Calculated properties

SCAN+rVV10 run on Sr2CaAg6 [P6/mmm] finished: near-Fermi-level density of states (DOS, window half-width ≈ 0.2 eV) = 0.344 states/eV per atom
r²SCAN run on orthorhombic Y₃ZrAs₄ [Cmmm, orthorhombic], Zn(As) center (next to 4 Y and 2 Zr), substituted fraction x = 1/16 finished: lattice parameter a = 8.087 Å, length of lattice vector b = 11.43 Å, c-axis length = 4.042 Å, average distance from the dopant site to its 6 nearest neighbors = 2.898 Å, relative change in volume per atom = 0.015 %
r²SCAN run on orthorhombic CoPtO₃ [Cmmm, orthorhombic] finished: net spin moment = 0.40 μ_B/atom
HSE06 run on tetragonal CrCuAl₂ [P4/mmm, tetragonal] finished: near-Fermi-level density of states (DOS, window half-width ≈ 0.4 eV) = 0.305 states/eV per atom, spin polarization near the Fermi level = -0.96 %, highest spin moment of any atom = 3.532 μB
r²SCAN run on tetragonal Ca₂La₄As₃N₂ [I4/mmm, tetragonal], neutral Vac(As) center (8-fold site), vs. pure elements, 33 atoms/cell finished: ΔEf = 4.45 eV
r²SCAN+D3(BJ) run on monoclinic hafnium triselenide (HfSe₃) [P2₁/m, monoclinic], Cd(Se) center (site 2 of 3), substituted fraction x = 1/24 finished: calculated highest occupied to lowest unoccupied eigenvalue gap = 0.000 eV
HSE06 run on monoclinic In₇GaP₆As₂ [Pm, monoclinic] finished: calculated max. energy gap near EF = 1.154 eV, calculated highest occupied to lowest unoccupied eigenvalue gap = 1.154 eV
HISS run on tetragonal silver monochloride (AgCl) [P4₂/mnm, tetragonal], (110)-oriented surface, film 17.5 angstroms in thickness (remark: doubtful: it includes the strain energy of another functional's geometry) finished: surface energy = 0.28 J/m2
SOGGA run on monoclinic Pb₂Sn₆Se₇S [Cm, monoclinic] finished: electron band mass = 0.20 m_e
HSE06 run on monoclinic La₆AuAg [C2/m, monoclinic], Li(Ag) center, substituted fraction x = 1/4 finished: near-Fermi-level density of states (DOS, window half-width ≈ 0.4 eV) = 1.098 states/eV per atom
LDA run on Sc2Zr2Ag [I4/mmm], (110) surface, 9.0 Å film (remark: doubtful: it includes the strain energy of another functional's geometry) finished: surface energy = 1.45 J/m2
optB86b-vdW run on trigonal SrPtPoO₆ [P312, trigonal] (remark: doubtful: it includes the strain energy of another functional's geometry) finished: formation energy from the elements = -1.43 eV per atom
OFR2 run on MoRu3Al2 [Cmmm] finished: calculated band gap Eg = 0.00 eV
HSE06 run on tetragonal Rb₂NiCl₅(100) surface [I4mm, tetragonal], film 14.1 angstroms in thickness finished: net spin moment = 0.12 μ_B/atom
PBEsol run on MgLa2SnO6 [R-3], Ba substituting for La, 1 in 6 (remark: doubtful: the moment doesn't fit the electron count, so bands are partly filled on this k-mesh) finished: M_tot per cell = 0.793 μB, highest spin moment of any atom = 0.110 μB
r²SCAN run on hexagonal SrTa₄O₁₁ [P6₃22, hexagonal], Bi(Ta) center (site 1 of 2), substituted fraction x = 1/8 finished: lattice parameter a = 6.289 Å, c-axis length = 12.45 Å, average distance from the dopant site to its 6 nearest neighbors = 2.087 Å, relative change in volume per atom = 1.570 %
HSE06 run on monoclinic CdFeGe₂O₆ [C2/c, monoclinic] finished: net spin moment = 0.40 μ_B/atom
LDA run on orthorhombic Ca₂AlSi(010) surface [Amm2, orthorhombic], film 11.1 angstroms in thickness (remark: doubtful: the smearing may have much effect on the result) finished: vacuum work function = 3.24 eV
LDA run on Hf4TaSb4 [I4/m] finished: near-Fermi-level density of states (DOS, window half-width ≈ 0.4 eV) = 0.766 states/eV per atom
HSE06 run on Sc5PtNi4 [P4/mmm], (101) surface, 9.3 Å film finished: vacuum work function = 3.69 eV
rVV10 run on monoclinic HfZrS₃Te [P2/m, monoclinic], Sc(Hf) center (4-fold site), substituted fraction x = 1/4 finished: substitution energy = -0.31 eV
HSEsol run on wurtzite MgS [P63mc], (11-20) surface, 10.1 Å film finished: electron affinity χ = 2.74 eV
r²SCAN run on tetragonal RuIr₃(110) surface [P4/mmm, tetragonal], film 3.8 angstroms in thickness finished: surface energy = 3.21 J/m2
HSE06 run on tetragonal Au₂Cu₂Sn(100) surface [P4/mbm, tetragonal], film 6.9 angstroms in thickness (remark: doubtful) finished: vacuum work function = 4.22 eV